First-principles data

With DFT-LDA, we obtain for barium-doped HfO2 in the polar Pca2_1 phase, Ba on 3.12% of cation sites with compensating V_O on 1.56% of O sites ((001) film at -2% biaxial strain, one quasi-random Hf31BaO63 cell, uniform polarization reversal with oxygen crossing the cation planes, through Pbcm) (remark: the same calculation in r2SCAN+rVV10 missed its lab check; real films switch at far lower fields) a homogeneous-switching coercive field from the path's steepest slope, forward of 23.8 MV/cm and a homogeneous-switching coercive field from the path's steepest slope, backward of 21.1 MV/cm.
Calculations on polar orthorhombic (Pca21) Hf0.5Zr0.5O2 ((111) film at -2% biaxial strain, one quasi-random Hf16Zr16O64 cell, uniform polarization reversal with oxygen crossing the cation planes, through Pbcm) with DFT-LDA (remark: the same calculation in r2SCAN+rVV10 missed its lab check; real films switch at far lower fields) yield a homogeneous-switching coercive field from the path's steepest slope, forward of 18.0 MV/cm and a homogeneous-switching coercive field from the path's steepest slope, backward of 17.5 MV/cm.